## Rb2Se5 (C2/m), (010) surface, 8.5 Å film
WC results
electron affinity: 3.4 eV

## PbHfO3 (P21/m), (010) surface, 8.6 Å film
HSE results
electron affinity: 1.9 eV

## CdI2 (P-3m1), sheet, 2 layers
HSE06+D3 results
electron affinity: 3.6 eV

## ordered Ga0.2Al0.8P0.2Sb0.8 (Imm2, orthorhombic), (100) surface, 4.3 Å slab
HSE results
electron affinity: 3.5 eV

## vanadyl phosphate (P4/nmm, tetragonal), two-dimensional structure, 1-layer
HISS results
electron affinity: 5.4 eV

## Ca2Ni3O8 (C2/m), (110) surface, 15.0 Å film
GGA-PBEsol results
electron affinity: 5.0 eV

## BaPdS2, (110)-oriented slab, about 11 Å thick, with lead in place of the outermost barium
HSEsol results
electron affinity: 4.0 eV

## BaNiO2, (100)-oriented slab, film thickness ~14 Å
HSE results
electron affinity: 2.9 eV

## EuTiO3Cl, (100)-oriented slab, about 9 Å thick, with sulfur in place of the outermost oxygen
HSE results
electron affinity: 5.9 eV

## Cs2BaCd2Se4 (C2/m, monoclinic), (010) surface, 8.9 Å slab
HLE16 results
electron affinity: 2.8 eV

## Hg2ZnSTe2 (I-4m2, tetragonal), (100) surface, 6.5 Å slab
r²SCAN+D3(BJ)-ATM results
electron affinity: 4.2 eV

## Cd2ZnSeTe2 (Cmc21, orthorhombic), (100) surface, 13.2 Å slab
r²SCAN results
electron affinity: 3.8 eV

## RbKMgH4 (I4mm, tetragonal), (100) surface, 10.1 Å slab
r²SCAN results
electron affinity: 0.5 eV

## Pb2CdO2Cl2 (C2/m, monoclinic), two-dimensional structure, 1-layer
r²SCAN+rVV10 results
electron affinity: 2.6 eV

## half-Heusler VRuSb (F-43m, cubic), (110) surface, 10.6 Å slab
HISS results
electron affinity: 4.0 eV

## ordered Cd0.75Zn0.25S0.25Te0.75 (R3m, rhombohedral), (11-20) surface, 11.0 Å slab
r²SCAN results
electron affinity: 3.9 eV

## Bi3Sb3S4Te5 (P1, triclinic), two-dimensional structure, number of layers: 2
sX-LDA results
remark: doubtful
electron affinity: 4.6 eV

## lutetium oxide (R-3c, rhombohedral), (0001) surface, 7.4 Å slab
GGA-PBEsol results
electron affinity: 1.6 eV
experiment: Lu2O3 (Ia-3): electron affinity 2 eV

## Ba4BiI5 (Immm), (100) surface, 10.3 Å film
HSE results
electron affinity: 2.1 eV

## lithium oxide (P42/mnm, tetragonal), (001) surface, 18.4 Å slab
r²SCAN results
electron affinity: 1.4 eV

## AgBiSTe (P4/nmm, tetragonal), (100) surface, 9.4 Å slab
HSE results
electron affinity: 4.5 eV

## magnesium boron nitride (P4/mmm, tetragonal), (110) surface, 6.5 Å slab
GGA-PBEsol results
electron affinity: 3.3 eV

## Ga5As2Sb3 (I-4m2), (100) surface, 4.2 Å film
r²SCAN results
electron affinity: 3.9 eV

## Pb2CdSeTe2 (P3m1, trigonal), (11-20) surface, 10.9 Å slab
HSE results
electron affinity: 3.6 eV